Relaxed structures from a DFT study of interstitial O at the C core of the basal 30° Shockley partial in SiC (P63mc)

They can include metastable forms and reference structures, such as a clean host or a free molecule. Learned potentials proposed many of the starting structures, and made any amorphous part.

The defect in the dipole's cell (C448OSi448, charge -1, net moment 1 μB), relaxed in r2SCAN:
897
Lattice="19.1785 -20.1684 -0.681 18.2296 20.1684 0.7312 0 0 12.3107" pbc="T T T"
C 19.056 -2.834 0.146
Si 20.818 -2.198 0.124
C 15.416 -0.33 0.055
C 17.267 -17.957 0.197
Si 20.832 -17.331 0.204
C 20.899 -5.353 0.236
Si 19.106 -4.728 0.22
C 13.75 -2.868 0.246
C 24.433 -2.799 0.181
Si 15.496 -2.218 0.17
Si 26.209 -2.136 0.195
C 15.55 -15.435 0.287
C 20.883 -15.439 0.255
Si 19.111 -14.808 0.263
C 19.138 -12.912 0.292
C 24.495 -12.918 0.32
Si 15.584 -12.288 0.324
Si 20.923 -12.288 0.294
C 15.593 -10.405 0.322
C 20.931 -10.396 0.302
Si 17.369 -9.772 0.3
Si 22.713 -9.76 0.324
C 12.035 -7.895 0.35
C 17.364 -7.88 0.279
C 22.706 -7.859 0.316
Si 15.584 -7.26 0.291
Si 20.919 -7.243 0.281
C 15.567 -5.378 0.259
Si 13.786 -4.755 0.295
Si 24.474 -4.695 0.275
Si 10.257 -2.306 0.307
C 13.805 -12.905 0.363
C 10.257 -10.392 0.425
C 26.286 -10.399 0.387
Si 12.037 -9.774 0.372
Si 10.255 -7.281 0.414
Si 26.285 -7.21 0.393
C 10.255 -5.412 0.417
C 26.281 -5.298 0.358
Si 28.07 -9.767 0.454
C 28.067 -7.854 0.479
Si 8.488 -4.774 0.51
Si 29.896 -4.699 0.545
C 31.673 -5.35 0.6
C 8.495 -2.892 0.571
C 29.94 -2.801 0.605
C 3.22 -2.842 0.679
Si 5.001 -2.215 0.67
Si 31.754 -2.192 0.694
C 5.068 -0.321 0.776
C 31.879 -0.297 0.841
Si 3.324 0.316 0.791
Si 35.42 0.321 0.845
Si 30.142 0.344 0.912
C 3.42 2.207 0.886
Si 8.768 0.304 0.959
C 8.809 2.184 1.024
C 30.201 2.242 1.026
Si 7.032 2.809 0.958
Si 33.738 2.845 0.964
C 7.075 4.705 1.01
Si 5.296 5.348 0.975
Si 7.108 7.864 1.046
Si 28.479 2.972 1.141
Si 10.692 5.297 1.131
Si 32.016 5.375 1.07
C 10.687 7.215 1.129
C 28.489 4.827 1.162
Si 26.709 5.421 1.239
C 26.707 7.298 1.231
Si 12.47 7.85 1.207
Si 28.487 7.905 1.171
C 12.464 9.754 1.217
Si 24.926 10.401 1.228
C 24.928 12.281 1.225
C 24.998 2.253 1.313
Si 12.509 2.776 1.349
C 12.492 4.682 1.254
C 23.182 4.754 1.319
Si 16.072 5.346 1.323
Si 21.402 5.373 1.339
C 16.051 7.245 1.282
C 21.383 7.265 1.308
Si 17.826 7.874 1.303
Si 23.152 7.898 1.284
C 17.817 9.765 1.293
C 23.149 9.777 1.267
Si 14.248 10.388 1.263
Si 19.596 10.399 1.294
C 14.253 12.29 1.285
C 19.603 12.293 1.304
Si 12.472 12.922 1.251
Si 17.828 12.915 1.313
Si 23.16 12.912 1.274
C 17.853 14.805 1.346
C 23.175 14.794 1.309
Si 16.082 15.438 1.344
Si 21.412 15.434 1.346
Si 25.073 0.353 1.434
C 14.339 2.188 1.408
C 19.708 2.216 1.421
Si 17.915 2.835 1.419
Si 23.223 2.865 1.368
C 17.864 4.726 1.353
C 16.132 17.334 1.407
Si 17.923 17.965 1.427
C 23.344 -0.296 1.521
Si 19.808 0.321 1.526
C 18 19.86 1.506
C 12.722 -0.358 1.623
C 18.064 -0.321 1.561
Si 14.465 0.289 1.567
C 19.926 -17.957 1.729
Si 18.164 -17.328 1.745
C 16.398 -2.848 1.713
C 21.732 -2.822 1.687
Si 18.151 -2.209 1.672
Si 23.501 -2.18 1.684
C 18.212 -15.438 1.797
Si 16.444 -14.805 1.826
Si 21.786 -14.809 1.805
C 21.814 -12.911 1.832
Si 18.25 -12.289 1.835
C 18.26 -10.401 1.838
Si 20.038 -9.766 1.838
C 14.696 -7.883 1.84
C 20.032 -7.871 1.822
Si 18.248 -7.252 1.811
C 18.228 -5.365 1.771
C 23.583 -5.333 1.816
Si 16.442 -4.738 1.78
Si 21.783 -4.717 1.77
C 27.208 -2.72 1.815
Si 12.84 -2.22 1.779
O 10.206 0.03 1.778
C 16.469 -12.913 1.854
Si 12.923 -12.275 1.912
Si 23.602 -12.289 1.856
C 12.928 -10.399 1.903
C 23.608 -10.392 1.871
Si 14.702 -9.771 1.863
Si 25.393 -9.758 1.916
C 25.388 -7.845 1.921
Si 12.915 -7.263 1.875
Si 23.597 -7.229 1.86
C 12.9 -5.382 1.853
Si 11.123 -4.744 1.935
Si 27.192 -4.654 1.904
C 11.077 -2.822 1.933
Si 9.364 -9.773 1.973
C 9.362 -7.898 1.958
Si 7.59 -7.272 2.024
Si 28.966 -7.224 2.036
C 7.597 -5.399 2.051
C 28.976 -5.317 2.053
Si 5.837 -4.747 2.116
Si 29.052 -2.159 2.145
Si 32.582 -4.723 2.163
C 5.863 -2.858 2.184
C 32.632 -2.825 2.232
Si 2.347 -2.206 2.23
Si 7.641 -2.236 2.153
Si 34.432 -2.201 2.273
C 7.681 -0.354 2.324
C 2.415 -0.311 2.31
Si 0.664 0.32 2.328
Si 5.961 0.3 2.337
Si 27.635 0.55 2.347
C 34.52 -0.306 2.373
Si 32.762 0.329 2.406
Si 4.33 2.831 2.446
C 29.274 -0.293 2.457
C 6.098 2.192 2.466
C 32.843 2.219 2.499
C 4.383 4.724 2.498
Si 9.768 2.754 2.633
Si 31.091 2.861 2.567
C 9.781 4.67 2.642
C 31.124 4.75 2.615
Si 7.994 5.32 2.572
C 8.002 7.232 2.592
C 27.619 2.369 2.704
Si 29.369 5.419 2.693
C 29.376 7.295 2.702
Si 9.791 7.85 2.659
C 9.786 9.758 2.683
Si 11.569 10.392 2.748
Si 25.851 2.919 2.823
C 25.827 4.792 2.796
Si 13.388 5.322 2.797
Si 24.053 5.398 2.842
C 13.373 7.23 2.76
C 18.72 7.255 2.848
C 24.042 7.283 2.82
Si 15.151 7.862 2.81
Si 20.492 7.884 2.845
Si 25.817 7.905 2.776
C 15.143 9.758 2.808
C 20.485 9.771 2.831
C 25.815 9.778 2.759
Si 16.924 10.393 2.83
Si 22.262 10.404 2.811
C 11.57 12.301 2.775
C 16.932 12.291 2.846
C 22.267 12.292 2.815
Si 15.153 12.914 2.834
Si 20.496 12.916 2.844
C 11.584 2.158 2.882
C 22.357 2.231 2.926
Si 15.231 2.816 2.938
Si 20.576 2.847 2.946
C 15.188 4.711 2.861
C 20.527 4.737 2.889
Si 18.742 5.36 2.885
C 15.178 14.808 2.867
C 20.517 14.803 2.878
Si 18.75 15.437 2.895
C 26.055 -0.246 2.988
Si 22.447 0.336 3.041
C 17.037 2.206 2.965
C 18.794 17.331 2.956
C 15.41 -0.336 3.107
C 20.703 -0.311 3.084
Si 11.545 0.232 3.072
Si 17.147 0.309 3.075
C 19.054 -2.834 3.226
Si 15.49 -2.221 3.238
Si 20.815 -2.198 3.204
C 17.267 -17.956 3.275
Si 20.828 -17.328 3.283
C 20.881 -15.438 3.334
Si 19.109 -14.807 3.342
C 15.566 -5.378 3.334
C 20.898 -5.353 3.315
Si 19.105 -4.728 3.299
C 13.748 -2.871 3.307
C 24.45 -2.786 3.257
Si 26.237 -2.117 3.278
C 15.55 -15.434 3.364
C 13.805 -12.905 3.44
C 19.138 -12.912 3.37
C 24.495 -12.918 3.397
Si 15.584 -12.288 3.4
Si 20.922 -12.287 3.372
C 15.592 -10.405 3.397
C 20.931 -10.396 3.381
Si 12.036 -9.773 3.448
Si 17.369 -9.771 3.377
Si 22.713 -9.761 3.403
C 12.033 -7.894 3.426
C 17.363 -7.88 3.355
C 22.706 -7.86 3.395
Si 15.583 -7.26 3.368
Si 20.918 -7.243 3.359
C 26.284 -5.298 3.434
Si 13.785 -4.753 3.369
Si 24.48 -4.689 3.353
C 10.256 -10.39 3.503
C 26.286 -10.399 3.466
Si 28.07 -9.767 3.531
Si 10.253 -7.281 3.479
Si 26.285 -7.21 3.47
C 10.249 -5.414 3.482
C 28.067 -7.853 3.556
Si 8.477 -4.784 3.588
Si 29.894 -4.7 3.628
Si 10.216 -2.293 3.598
C 31.673 -5.35 3.678
C 8.464 -2.916 3.66
C 29.937 -2.803 3.695
Si 4.99 -2.215 3.743
C 3.212 -2.844 3.754
Si 31.749 -2.187 3.778
C 5.038 -0.321 3.845
C 31.86 -0.293 3.937
Si 3.305 0.317 3.866
Si 8.553 0.257 3.905
Si 35.421 0.322 3.923
Si 30.102 0.352 4.007
C 3.413 2.209 3.965
Si 7.025 2.807 4.039
Si 33.738 2.846 4.042
C 8.796 2.145 4.1
C 30.204 2.24 4.11
C 7.073 4.703 4.087
Si 5.294 5.348 4.052
Si 32.017 5.375 4.147
Si 7.108 7.864 4.125
Si 28.474 2.928 4.228
C 28.485 4.803 4.244
Si 10.698 5.3 4.205
C 10.689 7.217 4.207
Si 28.486 7.907 4.249
C 10.159 -0.514 4.262
C 12.498 4.683 4.326
Si 26.711 5.416 4.317
C 26.709 7.295 4.308
Si 12.472 7.851 4.285
C 12.465 9.754 4.295
C 23.149 9.777 4.344
Si 14.248 10.388 4.341
Si 24.926 10.402 4.305
C 24.928 12.282 4.301
Si 12.472 12.922 4.329
C 24.998 2.262 4.387
Si 12.523 2.772 4.4
Si 23.223 2.866 4.443
C 17.863 4.725 4.431
C 23.181 4.755 4.396
Si 16.071 5.344 4.4
Si 21.403 5.373 4.416
C 16.05 7.244 4.36
C 21.383 7.266 4.385
Si 17.825 7.874 4.381
Si 23.152 7.898 4.361
C 17.817 9.765 4.371
Si 19.596 10.399 4.372
C 14.253 12.291 4.363
C 19.603 12.293 4.382
Si 17.828 12.915 4.391
Si 23.159 12.911 4.35
C 17.853 14.805 4.424
C 23.173 14.793 4.384
Si 16.082 15.438 4.422
Si 21.41 15.433 4.423
Si 25.113 0.37 4.495
C 14.35 2.186 4.478
C 19.705 2.216 4.5
Si 17.912 2.833 4.495
C 16.132 17.333 4.484
Si 17.922 17.964 4.505
C 18.046 -0.321 4.639
C 23.365 -0.288 4.581
Si 14.486 0.283 4.614
Si 19.797 0.32 4.604
C 18 19.86 4.587
Si 18.144 -2.209 4.749
C 12.796 -0.373 4.659
C 19.926 -17.957 4.809
Si 18.163 -17.328 4.824
C 18.225 -5.365 4.849
Si 21.785 -4.715 4.846
C 16.388 -2.845 4.79
C 21.737 -2.82 4.761
Si 12.864 -2.24 4.845
Si 23.506 -2.173 4.756
C 18.212 -15.438 4.876
Si 16.444 -14.805 4.904
Si 21.785 -14.808 4.883
C 16.468 -12.912 4.932
C 21.814 -12.911 4.91
Si 18.25 -12.289 4.913
Si 23.604 -12.292 4.934
C 18.259 -10.401 4.916
C 23.609 -10.394 4.95
Si 14.707 -9.777 4.941
Si 20.037 -9.767 4.916
C 14.706 -7.896 4.917
C 20.03 -7.871 4.9
Si 18.246 -7.252 4.889
Si 23.598 -7.229 4.936
C 12.928 -5.422 4.93
C 23.584 -5.333 4.891
Si 16.438 -4.737 4.857
C 27.199 -2.73 4.896
Si 12.923 -12.274 4.989
C 12.928 -10.398 4.98
Si 9.365 -9.77 5.05
Si 25.393 -9.758 4.995
C 9.364 -7.893 5.034
C 25.388 -7.845 4.999
Si 12.93 -7.285 4.952
Si 11.154 -4.834 5.006
Si 27.189 -4.657 4.982
C 11.163 -3.011 5.005
Si 7.589 -7.275 5.102
Si 28.965 -7.226 5.114
C 7.59 -5.405 5.13
C 28.974 -5.321 5.131
Si 5.83 -4.752 5.193
Si 32.584 -4.724 5.241
Si 7.6 -2.244 5.223
Si 29.023 -2.148 5.224
C 5.839 -2.867 5.262
C 32.637 -2.828 5.308
Si 2.35 -2.206 5.311
Si 34.435 -2.201 5.35
C 7.589 -0.355 5.37
C 2.42 -0.311 5.399
C 34.527 -0.306 5.449
Si 0.666 0.32 5.411
Si 5.911 0.307 5.41
C 29.162 -0.262 5.517
Si 32.774 0.33 5.476
C 6.09 2.194 5.545
Si 4.327 2.835 5.525
C 32.847 2.221 5.577
Si 31.095 2.863 5.642
C 4.382 4.725 5.576
Si 8.001 5.31 5.645
Si 9.795 2.731 5.692
C 9.793 4.652 5.71
C 31.125 4.751 5.691
C 8.006 7.225 5.668
Si 9.792 7.849 5.736
C 27.591 2.373 5.778
Si 29.37 5.421 5.763
C 13.373 7.227 5.839
C 29.376 7.296 5.776
C 9.786 9.757 5.761
C 25.815 9.779 5.836
Si 11.569 10.391 5.825
C 10.23 -0.53 5.935
C 11.632 2.147 5.94
Si 25.837 2.929 5.897
C 15.187 4.709 5.94
C 25.821 4.798 5.876
Si 13.388 5.319 5.872
Si 24.05 5.401 5.92
C 18.72 7.255 5.925
C 24.041 7.285 5.898
Si 15.151 7.862 5.887
Si 20.492 7.884 5.923
Si 25.817 7.905 5.853
C 15.143 9.758 5.885
C 20.485 9.771 5.909
Si 16.924 10.393 5.908
Si 22.262 10.404 5.889
C 11.569 12.3 5.852
C 16.932 12.29 5.924
C 22.268 12.292 5.893
Si 15.153 12.914 5.912
Si 20.496 12.916 5.922
C 15.18 14.807 5.945
C 25.949 -0.284 6.044
C 17.035 2.205 6.045
C 22.361 2.231 6.003
Si 15.229 2.813 6.012
Si 20.577 2.847 6.023
C 20.528 4.736 5.966
Si 18.743 5.359 5.962
C 20.517 14.803 5.957
Si 18.75 15.437 5.974
C 18.795 17.331 6.035
Si 11.87 0.249 6.136
Si 22.458 0.336 6.107
Si 27.59 0.554 6.141
C 15.39 -0.332 6.202
C 20.711 -0.311 6.155
Si 17.137 0.308 6.162
C 19.056 -2.834 6.3
C 24.434 -2.799 6.336
Si 15.488 -2.218 6.322
Si 20.818 -2.199 6.279
Si 26.209 -2.136 6.35
C 17.267 -17.957 6.354
Si 20.832 -17.331 6.362
C 15.55 -15.435 6.443
C 20.883 -15.44 6.412
Si 19.111 -14.808 6.42
C 19.139 -12.913 6.447
Si 20.924 -12.288 6.45
C 17.363 -7.88 6.434
Si 15.583 -7.261 6.446
Si 20.919 -7.243 6.436
C 15.565 -5.379 6.414
C 20.899 -5.353 6.392
Si 13.783 -4.755 6.448
Si 19.106 -4.728 6.375
Si 24.474 -4.695 6.431
C 13.745 -2.869 6.398
C 13.804 -12.905 6.518
C 24.5 -12.925 6.474
Si 15.584 -12.288 6.479
C 15.593 -10.406 6.477
C 20.931 -10.397 6.459
C 26.287 -10.402 6.543
Si 12.037 -9.775 6.527
Si 17.369 -9.772 6.455
Si 22.713 -9.761 6.481
C 12.034 -7.897 6.504
C 22.706 -7.86 6.472
Si 26.285 -7.211 6.549
C 26.281 -5.298 6.514
Si 10.255 -2.329 6.489
C 10.257 -10.392 6.58
Si 28.07 -9.768 6.609
C 28.066 -7.854 6.635
Si 10.253 -7.288 6.566
C 10.25 -5.423 6.567
Si 8.482 -4.786 6.657
Si 29.896 -4.699 6.701
C 8.486 -2.912 6.708
C 31.673 -5.351 6.755
C 3.218 -2.843 6.837
C 29.94 -2.801 6.761
Si 4.997 -2.218 6.827
Si 31.754 -2.192 6.849
Si 8.666 0.238 6.798
C 5.06 -0.325 6.945
C 31.879 -0.297 6.997
Si 3.319 0.315 6.959
Si 35.42 0.321 7.004
C 3.419 2.206 7.045
Si 30.142 0.344 7.068
Si 7.05 2.786 7.109
Si 33.738 2.845 7.121
Si 5.302 5.338 7.128
C 8.845 2.113 7.161
C 30.201 2.242 7.182
C 7.087 4.686 7.162
Si 32.016 5.374 7.225
Si 7.111 7.86 7.201
Si 28.479 2.972 7.297
C 28.489 4.827 7.318
Si 10.696 5.291 7.281
C 10.688 7.211 7.284
Si 28.487 7.905 7.326
C 12.496 4.68 7.408
Si 26.709 5.421 7.394
C 16.051 7.244 7.437
C 26.707 7.297 7.386
Si 12.471 7.849 7.362
Si 23.152 7.898 7.439
C 12.464 9.753 7.373
C 17.817 9.765 7.449
C 23.149 9.777 7.423
Si 14.248 10.387 7.418
Si 19.596 10.399 7.45
Si 24.926 10.4 7.383
C 14.253 12.29 7.44
C 24.929 12.28 7.38
Si 12.472 12.922 7.406
Si 23.16 12.911 7.43
C 24.998 2.253 7.468
Si 12.522 2.777 7.488
Si 23.223 2.865 7.523
C 17.864 4.725 7.507
C 23.181 4.754 7.475
Si 16.072 5.345 7.476
Si 21.402 5.373 7.494
C 21.383 7.265 7.463
Si 17.826 7.874 7.458
C 19.604 12.293 7.46
Si 17.828 12.915 7.469
C 17.853 14.805 7.503
C 23.174 14.792 7.465
Si 16.082 15.438 7.5
Si 21.412 15.433 7.502
Si 25.073 0.353 7.589
C 14.343 2.186 7.562
C 19.707 2.216 7.576
Si 17.915 2.834 7.571
C 16.132 17.334 7.564
Si 17.923 17.964 7.585
C 18.062 -0.322 7.709
C 23.344 -0.297 7.676
Si 14.46 0.29 7.718
Si 19.806 0.32 7.677
C 18 19.86 7.669
C 21.732 -2.822 7.842
Si 18.15 -2.209 7.824
Si 23.501 -2.181 7.839
C 12.688 -0.36 7.789
C 19.93 -17.959 7.887
Si 18.166 -17.329 7.902
C 18.228 -5.366 7.926
Si 16.442 -4.739 7.933
Si 21.783 -4.717 7.925
C 16.398 -2.848 7.864
Si 12.84 -2.241 7.928
C 18.213 -15.44 7.953
Si 16.445 -14.806 7.981
Si 21.792 -14.815 7.959
C 16.47 -12.914 8.009
C 21.817 -12.915 7.987
Si 18.251 -12.29 7.991
Si 23.606 -12.294 8.011
C 18.26 -10.402 7.993
C 23.609 -10.395 8.026
Si 14.703 -9.773 8.018
Si 20.038 -9.767 7.993
C 14.698 -7.886 7.995
C 20.031 -7.872 7.977
Si 12.917 -7.271 8.03
Si 18.248 -7.252 7.966
Si 23.598 -7.229 8.015
C 12.903 -5.391 8.008
C 23.583 -5.333 7.972
C 27.208 -2.72 7.97
Si 12.923 -12.276 8.067
C 12.928 -10.4 8.058
Si 9.364 -9.775 8.128
Si 25.393 -9.759 8.072
C 9.362 -7.903 8.113
C 25.388 -7.847 8.076
Si 11.124 -4.776 8.083
Si 27.192 -4.654 8.059
C 11.088 -2.87 8.075
Si 7.591 -7.276 8.179
Si 28.966 -7.224 8.191
C 7.599 -5.404 8.207
C 28.976 -5.317 8.208
Si 5.842 -4.748 8.271
Si 32.582 -4.723 8.319
C 5.877 -2.856 8.337
Si 7.667 -2.258 8.293
Si 29.052 -2.159 8.301
C 32.632 -2.825 8.387
Si 2.354 -2.207 8.39
Si 34.431 -2.201 8.429
C 7.815 -0.367 8.403
C 2.428 -0.312 8.48
C 34.518 -0.306 8.53
Si 0.672 0.319 8.491
Si 6.032 0.288 8.467
Si 27.635 0.55 8.503
C 29.274 -0.293 8.612
Si 32.761 0.329 8.563
C 6.125 2.177 8.618
Si 4.346 2.82 8.599
C 32.843 2.219 8.655
Si 31.091 2.861 8.723
C 4.393 4.715 8.652
Si 8.002 5.306 8.724
C 8.006 7.221 8.746
Si 9.787 2.719 8.781
C 9.791 4.643 8.789
C 31.123 4.75 8.77
Si 29.369 5.419 8.849
Si 9.792 7.847 8.813
C 9.786 9.755 8.838
C 27.619 2.369 8.86
C 13.373 7.228 8.916
C 29.375 7.295 8.857
Si 25.816 7.904 8.932
C 25.814 9.777 8.914
Si 11.569 10.39 8.903
C 11.569 12.3 8.93
C 11.616 2.131 9.031
Si 25.851 2.919 8.978
C 15.189 4.712 9.016
C 20.526 4.736 9.044
C 25.826 4.791 8.952
Si 13.39 5.321 8.951
Si 18.742 5.359 9.04
Si 24.053 5.398 8.998
C 18.72 7.255 9.003
C 24.042 7.282 8.975
Si 15.152 7.862 8.965
Si 20.492 7.884 9
C 15.143 9.757 8.963
C 20.486 9.771 8.987
Si 16.924 10.393 8.986
Si 22.262 10.404 8.967
C 16.931 12.291 9.002
C 22.269 12.292 8.972
Si 15.152 12.914 8.989
Si 20.497 12.916 9.001
C 15.178 14.807 9.023
C 20.519 14.803 9.036
C 26.055 -0.246 9.143
C 17.04 2.206 9.12
C 22.357 2.231 9.081
Si 15.236 2.82 9.092
Si 20.575 2.847 9.101
Si 18.752 15.437 9.052
C 18.798 17.331 9.113
C 20.703 -0.311 9.237
Si 17.156 0.309 9.224
Si 22.447 0.336 9.195
C 15.419 -0.335 9.256
C 17.267 -17.957 9.43
Si 20.839 -17.335 9.437
C 19.054 -2.834 9.38
C 24.45 -2.786 9.412
Si 15.498 -2.222 9.39
Si 20.815 -2.198 9.358
Si 26.236 -2.117 9.433
Si 11.834 0.244 9.371
C 15.551 -15.435 9.52
C 20.887 -15.443 9.488
Si 19.113 -14.81 9.496
C 19.14 -12.914 9.525
Si 20.924 -12.29 9.527
C 20.931 -10.398 9.535
Si 17.369 -9.772 9.532
C 17.364 -7.881 9.511
C 22.706 -7.861 9.55
Si 15.585 -7.262 9.524
Si 20.918 -7.243 9.514
C 15.568 -5.38 9.489
C 20.898 -5.353 9.47
Si 13.788 -4.76 9.523
Si 19.105 -4.728 9.454
Si 24.48 -4.689 9.508
C 13.755 -2.873 9.459
C 13.805 -12.905 9.596
C 24.498 -12.923 9.552
Si 15.584 -12.289 9.555
C 15.593 -10.406 9.552
C 26.287 -10.402 9.62
Si 12.037 -9.776 9.603
Si 22.713 -9.762 9.557
C 12.035 -7.898 9.582
Si 10.254 -7.291 9.636
Si 26.285 -7.211 9.625
C 10.251 -5.425 9.638
C 26.284 -5.298 9.589
C 10.256 -10.391 9.659
Si 28.07 -9.768 9.686
C 28.067 -7.854 9.711
Si 8.48 -4.792 9.746
Si 10.249 -2.36 9.692
C 31.672 -5.351 9.833
Si 29.894 -4.7 9.783
C 8.482 -2.922 9.815
C 3.23 -2.84 9.911
C 29.936 -2.803 9.851
Si 5.017 -2.217 9.9
Si 31.748 -2.188 9.934
C 5.124 -0.323 10.003
Si 8.628 0.248 10.041
Si 3.354 0.312 10.024
C 31.859 -0.293 10.093
Si 35.422 0.321 10.079
C 3.431 2.202 10.119
C 10.276 -0.552 10.171
Si 30.101 0.352 10.163
Si 7.046 2.795 10.195
Si 33.738 2.846 10.197
C 7.084 4.692 10.242
Si 5.301 5.34 10.208
C 8.826 2.13 10.256
C 30.204 2.24 10.266
Si 32.017 5.374 10.302
Si 7.111 7.86 10.279
Si 28.473 2.928 10.384
C 28.485 4.803 10.399
Si 10.696 5.291 10.36
C 10.688 7.211 10.36
Si 12.471 7.848 10.44
Si 28.486 7.907 10.405
C 24.998 2.262 10.542
C 12.499 4.682 10.483
Si 26.711 5.416 10.473
C 16.05 7.244 10.515
C 21.383 7.266 10.541
C 26.708 7.295 10.464
Si 17.825 7.874 10.536
Si 23.153 7.898 10.516
C 12.464 9.752 10.45
C 17.817 9.765 10.526
C 23.15 9.777 10.5
Si 14.247 10.387 10.496
Si 19.596 10.399 10.527
Si 24.927 10.402 10.461
C 14.253 12.29 10.518
C 19.603 12.293 10.538
C 24.931 12.283 10.459
Si 12.472 12.922 10.484
Si 17.828 12.915 10.546
Si 23.161 12.913 10.507
C 23.179 14.796 10.541
Si 25.113 0.37 10.65
C 14.36 2.192 10.637
Si 12.53 2.782 10.571
Si 23.223 2.867 10.598
C 17.863 4.725 10.586
C 23.181 4.754 10.552
Si 16.072 5.345 10.556
Si 21.402 5.373 10.571
C 17.853 14.805 10.58
Si 16.082 15.438 10.578
Si 21.416 15.435 10.579
C 16.133 17.333 10.64
C 23.364 -0.288 10.736
C 19.706 2.216 10.655
Si 17.914 2.834 10.652
Si 17.924 17.964 10.661
C 18.001 19.859 10.743
C 12.872 -0.36 10.845
C 18.052 -0.32 10.792
Si 14.552 0.297 10.788
Si 19.801 0.32 10.758
C 16.39 -2.845 10.945
C 21.736 -2.819 10.917
Si 18.146 -2.208 10.904
Si 23.506 -2.173 10.911
C 19.931 -17.959 10.962
Si 18.166 -17.33 10.978
C 18.213 -15.44 11.03
Si 21.789 -14.812 11.037
Si 18.247 -7.252 11.044
C 18.226 -5.365 11.004
C 23.584 -5.333 11.046
Si 16.439 -4.737 11.013
Si 21.785 -4.715 11.001
Si 12.886 -2.256 11.003
Si 16.445 -14.806 11.059
C 16.469 -12.913 11.087
C 21.815 -12.913 11.065
Si 12.923 -12.275 11.145
Si 18.25 -12.29 11.068
Si 23.604 -12.291 11.088
C 12.929 -10.399 11.136
C 18.259 -10.402 11.071
C 23.609 -10.393 11.104
Si 14.708 -9.778 11.096
Si 20.038 -9.767 11.07
Si 25.393 -9.758 11.149
C 14.709 -7.898 11.073
C 20.031 -7.871 11.055
Si 12.934 -7.29 11.108
Si 23.598 -7.229 11.091
C 12.936 -5.428 11.086
Si 27.189 -4.657 11.137
C 11.183 -3.027 11.139
C 27.199 -2.73 11.051
Si 9.366 -9.77 11.207
C 9.366 -7.892 11.194
C 25.388 -7.845 11.153
Si 11.163 -4.847 11.162
Si 7.591 -7.273 11.261
Si 28.965 -7.226 11.269
C 7.597 -5.401 11.292
C 28.974 -5.321 11.287
Si 5.839 -4.747 11.352
Si 32.583 -4.724 11.395
C 5.863 -2.859 11.422
Si 7.636 -2.234 11.39
Si 29.023 -2.148 11.38
C 32.637 -2.828 11.463
Si 2.358 -2.206 11.463
Si 34.434 -2.201 11.505
C 2.437 -0.311 11.543
C 7.743 -0.35 11.58
C 34.526 -0.306 11.603
Si 0.676 0.318 11.56
Si 6.006 0.303 11.594
Si 32.773 0.331 11.631
C 10.397 -0.628 11.713
C 29.162 -0.263 11.673
C 6.108 2.192 11.702
C 32.847 2.22 11.731
Si 4.338 2.828 11.679
C 4.387 4.721 11.731
Si 31.095 2.863 11.797
C 31.125 4.751 11.847
Si 8 5.311 11.804
C 8.005 7.226 11.824
C 27.591 2.373 11.933
Si 9.783 2.731 11.862
C 9.791 4.653 11.868
Si 29.37 5.421 11.918
C 29.376 7.296 11.932
Si 9.792 7.848 11.89
C 9.786 9.757 11.915
C 25.821 4.798 12.031
Si 13.387 5.32 12.033
C 13.372 7.227 11.994
Si 15.151 7.862 12.043
Si 25.817 7.905 12.009
C 15.143 9.757 12.04
C 25.816 9.779 11.992
Si 11.569 10.391 11.98
Si 22.262 10.404 12.044
C 11.569 12.3 12.008
C 22.269 12.293 12.048
C 11.623 2.146 12.102
Si 25.836 2.929 12.053
C 15.187 4.713 12.098
C 20.528 4.736 12.122
Si 18.743 5.359 12.118
Si 24.049 5.401 12.075
C 18.72 7.255 12.081
C 24.041 7.285 12.053
Si 20.492 7.885 12.078
C 20.486 9.771 12.064
Si 16.924 10.392 12.063
C 16.931 12.29 12.079
Si 15.153 12.914 12.067
Si 20.497 12.917 12.077
C 15.179 14.806 12.1
C 20.519 14.804 12.111
Si 18.752 15.437 12.129
C 25.948 -0.284 12.199
C 17.038 2.207 12.202
C 22.361 2.231 12.158
Si 15.231 2.82 12.177
Si 20.578 2.847 12.179
C 18.799 17.332 12.189
C 20.711 -0.31 12.312
Si 11.874 0.253 12.329
Si 17.154 0.31 12.322
Si 22.458 0.336 12.263
Si 27.59 0.554 12.296
